{"compound": "tetragonal Cu2AuGaSe4", "space_group": "I-42m", "method": "DFT-r2SCAN", "volume [A^3/atom]": 22.2}
{"compound": "monoclinic RbHTe", "space_group": "P2_1/m", "method": "DFT-r2SCAN", "volume [A^3/atom]": 35.0}